Calculated properties

| crystal | space group | measured | functional | remark | result |
|---|---|---|---|---|---|
| Cs4NbSbS3 | R3m | - | hybrid DFT (HSE06) | - | calculated direct gap E_g^dir 1.98 eV |
| Sr3YScO6 | R-3c | - | hybrid DFT (HSE06) | - | calculated direct gap E_g^dir 5.31 eV; calculated E_g (with SOC) 5.24 eV |
| zinc oxide | F-43m | band gap 3.27 eV (zinc blende) | hybrid DFT (HSE06) | - | calculated direct gap E_g^dir 2.41 eV |
| BaSnSi5N8 | Pmn21 | - | hybrid DFT (HSE06) | - | calculated direct gap E_g^dir 3.65 eV; calculated E_g (with SOC) 3.29 eV; D_calc 4.53 g/cm³; ΔE vs. competing phases 52 meV per atom |
| Ba4Sb6O19 | Pn-3 | - | hybrid DFT (HSE06) | - | calculated direct gap E_g^dir 3.54 eV |
| calcium strontium orthosilicate | Pnma | - | hybrid DFT (HSE06) | - | calculated direct gap E_g^dir 5.34 eV |
| Al4SbSiTe3 | C2/m | - | hybrid DFT (HSE06) | - | calculated direct gap E_g^dir 1.47 eV; calculated E_g (with SOC) 1.24 eV |
| Mg9Zn3As4Te6 | P3m1 | - | hybrid DFT (HSE06) | - | calculated direct gap E_g^dir 1.62 eV |
| Zn2TiGeO6 | R3 | - | hybrid DFT (HSE06) | - | calculated direct gap E_g^dir 4.59 eV |
| Ba2Ge5N8 | Pmn21 | - | hybrid DFT (HSE06) | - | calculated direct gap E_g^dir 3.45 eV; calculated E_g (with SOC) 3.45 eV |
| Rb2Mo3Tc3Sb3Se3 | P-6 | - | hybrid DFT (HSE06) | - | calculated direct gap E_g^dir 0.73 eV |
| PbP2N4 | Pna21 | - | hybrid DFT (HSE06) | - | calculated direct gap E_g^dir 4.17 eV; calculated E_g (with SOC) 3.65 eV |
| NaMg2GaTe4 | C2/m | - | hybrid DFT (HSE06) | - | calculated direct gap E_g^dir 2.08 eV; calculated E_g (with SOC) 1.82 eV |
| CsGaPo2 | I4/mcm | - | hybrid DFT (HSE06) | - | calculated direct gap E_g^dir 1.76 eV; calculated E_g (with SOC) 0.57 eV |
| Al5O6(AsO4) | Pmn21 | - | hybrid DFT (HSE06) | - | calculated direct gap E_g^dir 5.83 eV |
| WClF3 | Immm | - | DFT (r2SCAN) | - | calculated direct gap E_g^dir 1.01 eV |
| Na2Ba3O4 | P-3m1 | - | hybrid DFT (HSE06) | - | calculated direct gap E_g^dir 4.37 eV |
| AgAu2Al3O6 | C2/m | - | hybrid DFT (HSE06) | - | calculated direct gap E_g^dir 2.23 eV; calculated E_g (with SOC) 2.12 eV |
| Ca2GdTaO6 double perovskite | - | - | hybrid DFT (HSE06) | - | calculated direct gap E_g^dir 5.48 eV |
| Na11Sb3S16 | P1 | - | hybrid DFT (HSE06) | - | calculated direct gap E_g^dir 2.87 eV |
| Ba4AgCu3S4F4 | P4/nmm | - | hybrid DFT (HSE06) | - | calculated direct gap E_g^dir 2.14 eV; calculated E_g (with SOC) 2.13 eV; D_calc 5.54 g/cm³; ΔE vs. competing phases 2 meV per atom |
| barium trititanate | P21/m | - | hybrid DFT (HSE06) | - | calculated direct gap E_g^dir 4.41 eV; calculated E_g (with SOC) 4.01 eV |
| Pr3SbSe3 | R3c | - | hybrid DFT (HSE06) | 4f levels left out | calculated direct gap E_g^dir 0.92 eV; calculated E_g (with SOC) 0.83 eV |
| MgGeP2 | I-42d | MgGeP2 (sphalerite, F-43m): band gap 2.0 eV, density 2.92 g/cm³ (298 K, X-ray) | HSE06+D3 | - | calculated direct gap E_g^dir 2.00 eV; calculated E_g (with SOC) 1.99 eV; D_calc 3.11 g/cm³; ΔE vs. competing phases 27 meV per atom |
| CsAg2I3 | Cmcm | - | DFT (r2SCAN) | - | calculated direct gap E_g^dir 2.87 eV; calculated E_g (with SOC) 2.64 eV |
| Tl2Ba2Te3 | I213 | - | hybrid DFT (HSE06) | - | calculated direct gap E_g^dir 2.09 eV |
| ThHf2O6 | C2/c | - | hybrid DFT (HSE06) | - | calculated direct gap E_g^dir 6.37 eV; D_calc 9.22 g/cm³; ΔE vs. competing phases 55 meV per atom |
| RbLiO | P4/nmm | - | optB86b-vdW | - | calculated direct gap E_g^dir 2.02 eV |
| BaGeSe2 | Pbcm | - | hybrid DFT (HSE06) | - | calculated direct gap E_g^dir 2.09 eV; calculated E_g (with SOC) 2.04 eV |
| barium hexafluorostannate | R-3 | - | hybrid DFT (HSE06) | - | calculated direct gap E_g^dir 7.89 eV |
| Lu3InN4 | P2/c | - | hybrid DFT (HSE06) | - | calculated direct gap E_g^dir 2.22 eV; calculated E_g (with SOC) 2.18 eV |
| Li2Ni5O6 | P-3m1 | - | r2SCANh | - | calculated direct gap E_g^dir 4.15 eV; D_calc 5.89 g/cm³; ΔE vs. competing phases 27 meV per atom |